ordered Hg0.5Zn0.5Se0.5Te0.5(100) surface in Pmn21, 4.3 Å film | hybrid DFT (HSE06) | calculated lowest direct band-gap energy E_dir: 2.595 eV
Na2PtI6 in R-3, isolated sheet, 2 layers | HLE17 | calculated lowest direct band-gap energy E_dir: 1.350 eV
AgNCO in P21/m | rVV10 | calculated lowest direct band-gap energy E_dir: 2.970 eV
HfSe3 in P21/m, isolated sheet, 3 layers | HSE06+D3 | calculated lowest direct band-gap energy E_dir: 1.343 eV
CsICl6 in R-3m | HSEsol | calculated lowest direct band-gap energy E_dir: 3.079 eV
Ba2SrWO6 in C2/m | hybrid DFT (HSE06) | calculated lowest direct band-gap energy E_dir: 4.500 eV
MgPbSnS3(11-20) surface in P3m1, 7.9 Å film | hybrid DFT (HSE06) | calculated lowest direct band-gap energy E_dir: 2.183 eV
AgBSe2, (110)-oriented film, about 8 Å thick (on the ordered crystal's own axes) | hybrid DFT (HSE06) | calculated lowest direct band-gap energy E_dir: 2.495 eV
HfZr2TiS8 in Pm | HSE06+D3 | calculated lowest direct band-gap energy E_dir: 1.579 eV
MgInBi in F-43m | hybrid DFT (HSE06) (remark: doubtful: the gap is so narrow that the bands may be crossed or inverted) | calculated lowest direct band-gap energy E_dir: 0.020 eV
ordered In0.6Al0.4P0.4As0.6(100) surface in Imm2, 8.2 Å film | DFT (LDA) | calculated lowest direct band-gap energy E_dir: 1.185 eV
LiInSi2O6(001) surface in C2/c, 7.6 Å film | hybrid DFT (HSE06) | calculated lowest direct band-gap energy E_dir: 3.341 eV